First-principles data

According to rev-vdW-DF2, an ordered monolayer of the carboxylic acid C7H6O2 (R-COOH → RCOO* + ½ H2, R = phenyl) on bare WC(0001), ending in W (molecular coverage 4.55 nm⁻², 2 per periodic cell) (remark: this kind of calculation missed its lab check; such tilts were far too large) has an average chain tilt angle with respect to the surface normal of 10 °.
At the rev-vdW-DF2 level, an ordered monolayer of the thiol C12H23F3S (R-SH → RS* + ½ H2, R = 12,12,12-trifluorododecyl) on bare (110)-oriented tantalum surface (molecular coverage 4.35 nm⁻², 1 per periodic cell) (remark: this kind of calculation missed its lab check; such tilts were far too large) shows a chain tilt angle from the surface normal of 37 °.
At the ωB97M-V//ωB97X-D3(BJ) level, the gas-phase dissociative electron attachment e⁻ + Cu(Me-amd)2 → Cu(Me-amd) + Me-amd⁻ (Me-amd: N,N'-dimethylacetamidinato) (remark: not checked against measurements) shows a 0 K thermochemical limit for the reaction of 1.11 eV.
According to r2SCAN+rVV10, a shorted capacitor of polar (Pca21) ZrO2 (001) between Ti-ended TiN(111) electrodes (8 cation planes thick, rock-salt TiN strained to fit the film, abrupt single-domain model, polarization counted from cubic fluorite, with 1/2 O added for each outermost cation at its top interface, polarized toward the top interface) (remark: the same calculation in HSE06 missed its lab check) has an n-type Schottky barrier with polarisation pointing away from the interface of 0.90 eV, an electron Schottky barrier height with polarization pointing toward the interface of 0.37 eV, a hole barrier height for polarization directed away from the interface of 3.51 eV and a hole SBH at the interface on the head side of the polarization vector of 4.04 eV.
At the r2SCAN on HSE06 geometries level, the (N$_{O}$ + v$_{O}$) complex in rutile germanium(IV) oxide (charge 0, spin 1/2, about C2v symmetry, nucleus: O with 3 Ge at 1.88 to 1.92 Å, 3.52 Å from the atom with the most spin, mean of 2 alike) (remark: this charge is never the stable one) shows a ¹⁷O quadrupole coupling constant of 8.41 MHz and an integrated spin magnetization in the atom's Voronoi volume of 0.019 electrons.
At the LAK on r2SCAN geometries level, an H atom (of a hydroxyl; nearest O at 0.963 and 2.61 Å; its O has Ga at 1.89 Å (which has 5 O)) at interstitial H (charge -1; as a hydroxyl; nearest metals Ga at 2.4 Å, Zn at 2.7 Å, Ga at 2.8 Å, Ga at 3.0 Å and Ga at 3.0 Å) in amorphous Ga-Zn mixed oxide with a molar Ga-to-Zn ratio of 2:1 (remark: such values missed their lab check, which had only other elements; a learned potential made the glass; metals trap two of the electrons) shows a C_Q(²H) of 0.313 MHz and an electric field gradient asymmetry parameter of 0.05.
According to r2SCAN, an ordered substitutional alloy with Te occupying 1/16 of the Si sites in elemental silicon [Fd-3m, cubic] (R3m Si$_{15}$Te cell, zero net charge, [111] tensile loading, transverse and shear stresses relaxed) (remark: the cell distorts with no load, and only one orientation of that was followed; a metastable form, as the cell has a lower one with no load) has a relative change in volume ΔV/V$_{0}$ under 1% tensile strain of 0.6 %, a relative change in volume ΔV/V$_{0}$ under 2.5% tensile strain of 1.4 %, a relative change in volume ΔV/V$_{0}$ under 5% tensile strain of 2.9 %, a relative change in volume ΔV/V$_{0}$ under 7.5% tensile strain of 4.6 %, a relative change in volume ΔV/V$_{0}$ under 10% tensile strain of 6.5 % and a relative change in volume ΔV/V$_{0}$ under 12.5% tensile strain of 8.5 %.
According to r2SCAN+rVV10, the reaction W-O + H2O → W-OH + H-O of one molecule with one W-O bond in WO$_{3}$ glass (scission of one 1.84 Å bond chosen for its low-energy product, with 4 O around the attacked tungsten and 2 W subtending 122° at the leaving oxygen) (remark: this method missed its lab check on reaction energies; a learned potential made the glass; its cells are open ones, with large voids; the search is unsure in glasses with a metal) has a ΔG of reaction at 25 °C, 1 bar per gas of -0.86 eV, a ΔG of reaction at 400 °C, 1 bar per gas of -0.25 eV and a ΔG of reaction at 900 °C, 1 bar per gas of 0.52 eV.